First-principles data

| Crystal | Space group | Case | Method | Remark | Result |
|---|---|---|---|---|---|
| α-quartz SiO2 | - | magnesium at the silicon position paired with nitrogen at the oxygen position, lowest-energy configuration for each charge state | HSE06 | not checked against measurements | ε(1+/2+) − Ev 2.16 eV |
| anatase TiO2 | I41/amd | Mn on Ti's site, net spin 4 μB at charge -1 and 5 μB at charge -2 | HSE06 | - | ε(2−/1−) − Ev 3.12 eV; Ec − ε(2−/1−) 0.55 eV |
| free-standing pentagonal PdSe2 ML with Os on one Pd site | - | - | r²SCAN+rVV10 | such values missed their lab check | ε(0/1+) − Ev -0.26 eV; Ec − ε(0/1+) 1.87 eV; Fermi-level position of the +1/0 charge-state transition, with the vacuum level as zero -5.87 eV; ε(1−/0) − Ev 1.25 eV; Ec − ε(1−/0) 0.36 eV; Fermi-level position of the 0/-1 charge-state transition, with the vacuum level as zero -4.37 eV |
| ordered In0.25Al0.75P | P-43m, cubic | bismuth at the aluminum position, ordered phase of the alloy | HSE06 | spin-orbit coupling matters here, and is left out; the host's gap may be too narrow | ε(1+/2+) − Ev 0.61 eV; Ec − ε(1+/2+) 1.79 eV; ε(0/1+) − Ev 1.15 eV; Ec − ε(0/1+) 1.25 eV |
| luzonite Ga0.75Al0.25As | - | interstitial fluorine atom, ordered phase of the alloy | DD-RSH-CAM | a lower state may be missing; this method missed its lab check | ε(1−/1+) − Ev 0.28 eV; Ec − ε(1−/1+) 1.62 eV |
| Si2CN4 | Aea2, orthorhombic | copper at the silicon position | DD-RSH-CAM | less sure for a partly filled d or f shell; the carriers may be the host's own; a charge may not be stable; this method missed its lab check | ε(2+/3+) − Ev 0.32 eV; Ec − ε(2+/3+) 7.13 eV; ε(3−/2−) − Ev 6.91 eV; Ec − ε(3−/2−) 0.55 eV |
| rhombohedral perovskite AlLaO3 | - | tungsten at the aluminum position | G0W0@r²SCAN + r²SCAN relaxation energies | spin-orbit coupling matters here, and is left out; less sure for a partly filled d or f shell; r2SCAN misplaces the host's 4f levels; the host's gap may be too narrow; not converged with the cell's size; not checked against measurements | ε(2+/3+) − Ev 3.10 eV |
| zircon-type HfSiO4 | - | niobium at the silicon position | r²SCAN with HSE06 band edges | less sure for a partly filled d or f shell; an unsure finite-size correction; the host's gap may be too narrow; this method missed its lab check | ε(4−/1−) − Ev 6.44 eV; Ec − ε(4−/1−) 0.81 eV |
| ordered In0.25Al0.75As | P-43m, cubic | interstitial carbon atom, ordered phase of the alloy | DD-RSH-CAM | a lower state may be missing; this method missed its lab check | ε(0/1+) − Ev 0.96 eV; Ec − ε(0/1+) 1.30 eV; ε(1−/0) − Ev 1.45 eV; Ec − ε(1−/0) 0.80 eV |
| monoclinic HfO2 | - | tungsten at the hafnium position paired with an oxygen vacancy, on the 3-fold Hf-coordinated O site (mean O–Hf 2.08 Å), magnetic moment 2 μB in the +2 charge state and 1 μB in the +1 state, metastable configuration for charges +2 and +1 | HSE06 | - | ε(1+/2+) − Ev 3.40 eV; Ec − ε(1+/2+) 2.32 eV |
| 4H-SiC | P63mc | vanadium (V, which isn't a vacancy) on Si's site next to a vacancy of Si, on the hexagonal site of Si and the quasi-cubic site of Si, net spin 2 μB at charge -1 and 1 μB at charge -2 | HSE06 | the spin is unsure | ε(2−/1−) − Ev 2.31 eV; Ec − ε(2−/1−) 0.83 eV |
| W interstitial in hydrogenated amorphous silicon carbonitride (a-SiCN:H, 39 at.% H) | - | cell average, taking the minimum-energy configuration from each cell | r²SCAN+rVV10 on r²SCAN geometries | not checked against measurements; the glass is a bond-switching model; inside a band | ε(2+/3+) − Ev -0.62 eV |